Computed values

Formula & Symmetry & System & Method & Remark & Result \\
\hline
Lu1 O3 Pr1 & Pnma, No. 62 & - & HSE06 hybrid DFT & 4f levels left out & calculated lowest direct bandgap 6.17 eV; calculated energy gap including spin-orbit interaction 6.02 eV \\
Ba1 Pd1 Sn3 & I4mm, No. 107 & (100) surface & r2SCAN meta-GGA & - & vacuum work function 3.7 eV \\
Cu1 Fe2 O12 V3 & P-1, No. 2 & - & r2SCAN+U & - & highest magnetic moment on any atom 3.94 μ_B; net magnetization 0.00 T; E(lowest non-FM order) − E(FM) -6 meV per magnetic atom \\
Cu2 Ru1 Zn5 & I4/mmm, No. 139 & (112) surface & r2SCAN meta-GGA & - & surface energy per unit area 1.5 J/m² \\
Be1 Mg15 S8 Te8 & C2, No. 5 & (100) surface & r2SCAN meta-GGA & - & surface energy per unit area 0.6 J/m² \\
Cd1 Mg5 O6 & C2/m, No. 12 & - & r2SCAN, averaged at 300 K, over all directions & - & average hole effective mass 1.30 m0 \\
FeOCl-type titanium nitride bromide & - & - & r2SCAN+rVV10 & - & total magnetic moment per atom 0.0 Bohr magnetons per atom \\
Ni4 Y11 Zn9 & Cmmm, No. 65 & - & r2SCAN meta-GGA & - & volume per atom 21 Å³/atom \\